When a F–La defect pair (F$_{O}$–La$_{Zr}$) in zircon-type ZrSiO$_4$ (charge +1, spin 1/2, about C1 symmetry, nucleus: Si with 4 O at 1.61 to 1.66 Å, 2.87 Å from the atom with the most spin) is calculated with r2SCAN on HSE06 geometries (remark: the defect's images may have set the spin's place; the isotropic part lacks core polarization), the ²⁹Si isotropic hyperfine coupling constant is 13.8 MHz and the A$_{dip}$(²⁹Si) (A∥ = A$_{iso}$ + 2A_dip) is -0.50 MHz.
We ran r2SCAN+rVV10 on the band of the O-H stretch of weakly hydrogen-bonded OH bonded to Si (the higher in wavenumber of 2 such; 2 modes per cell) at the reacting site before the step O-H* + Mo(NtBu)2(NMe2)2 → O-Mo(NtBu)2(NMe2)* + HNMe2 on α-cristobalite SiO$_2$(101) surface with 4.9 single silanol groups per nm² (A$_{cell}$ = 1.6 nm²) (remark: such values missed their lab check in r2SCAN+rVV10; rough for a hydrogen-bonded group) and found that its Morse-corrected vibrational frequency is 3582 1/cm.